Calculated properties

DFT (r2SCAN) run on Sr2CuNb5O10 (Pma2) finished: density ρ = 6.12 g cm⁻³, formation energy with respect to competing phases = 56 meV/atom, atomization energy per atom = 6.45 eV per atom
r²SCAN+rVV10 run on rhombohedral ordered Ga0.5Al0.5GeSi2Te (#160) finished: density ρ = 4.12 g cm⁻³, formation energy with respect to competing phases = 14 meV/atom, atomization energy per atom = 4.08 eV per atom